Simulation summary

| crystal | system | functional | remark | result |
|---|---|---|---|---|
| low-density amorphous structure of InGaZnO<sub>4</sub> at 4.75 grams per cubic centimetre | Ga atom (neighbours O at 1.82, 1.83 and 1.89 Å; H at 1.59 Å; nearest metal In at 3.19 Å; 1.59 Å from the defect) at an O vacancy holding one H (charge +1; as H on metal; the missing O was bonded to 2 In and 1 Ga; nearest metals Ga at 1.8 Å, In at 2.3 Å, In at 2.4 Å, Ga at 3.3 Å and Zn at 3.4 Å) | LAK ΔSCF on r2SCAN geometries | not checked against measurements; a learned potential made the glass; without the cell's charged background, about 0.2 eV higher per unit of positive charge | ΔBE(Ga 2p) relative to the Ga mean in the defect-free film 0.14 eV |
| amorphous In-Ga-Zn oxide (In:Ga:Zn = 1:3:2) | Ga atom (neighbours O at 1.85, 1.95, 2.05 and 2.07 Å; H at 1.55 Å; nearest metal Ga at 3.06 Å; 1.55 Å from the defect) at interstitial H (charge -1; as H on metal; nearest metals Ga at 1.5 Å, Zn at 2.6 Å, Ga at 3.0 Å, Ga at 3.0 Å and Ga at 3.1 Å) | r2SCAN ΔSCF | not checked against measurements; a learned potential made the glass; usually not the lowest form at this charge; without the cell's charged background, about 0.2 eV higher per unit of positive charge | ΔBE(Ga 2p) relative to the Ga mean in the defect-free film -0.35 eV |
| a-InGaZnO (In:Ga:Zn = 2:1:2) | random atom, defect-free | LAK ΔSCF on r2SCAN geometries | not checked against measurements; a learned potential made the glass | site-averaged Ga 2p CLS (8 sites, site BE minus mean Ga BE in the defect-free film) -0.05 eV; Ga 2p binding energy minus its mean over Ga atoms in the defect-free film, lowest of 8 sites -0.29 eV; Ga 2p core-level binding energy shift relative to the Ga average in the defect-free film (maximum over 8 sites) 0.29 eV; 1σ of the Ga 2p CLS (N = 8 sites) 0.19 eV; site-averaged In 3d CLS (8 sites, site BE minus mean In BE in the defect-free film) -0.05 eV; In 3d binding energy minus its mean over In atoms in the defect-free film, lowest of 8 sites -0.42 eV |
| wurtzite gallium nitride | point defect Mg<sub>Ga</sub>, charge -1, atom: Ga with 4 N at 1.91 to 1.96 Å, 3.2 Å from the defect | PBEsol ΔSCF on r2SCAN geometries | such values missed their lab check, which had only other elements | Ga 2p core-level shift relative to the perfect crystal -0.47 eV |